DFT (PBEsol) gives ZrAu2 in I4/mmm a formation energy of -0.64 eV/atom.

PBEsol on HSE06 bands + spin-orbit coupling gives CN in Pnnm (+0.8% biaxial strain in the (010) plane) an electron mobility at 300 K (mean over directions) of 59.92 cm²/(V s), an electron mobility at 300 K (in the strained plane, on average) of 39.65 cm²/(V s), an electron mobility at 300 K (normal to the strained plane) of 100.5 cm²/(V s), a hole mobility at 300 K (mean over directions) of 812.4 cm²/(V s), a hole mobility at 300 K (in the strained plane, on average) of 536.3 cm²/(V s) and a hole mobility at 300 K (normal to the strained plane) of 1365 cm²/(V s).

DFT (PBEsol) predicts that ZrTiAgCu in P4mm, No. 99 has a volume of 16.6 Å³/atom.

DFT (PBEsol) predicts that W$_{2}$AlGaS$_{8}$ in Cm, No. 8 (remark: without LO-TO splitting) has a highest zone-center phonon of 436 cm-1.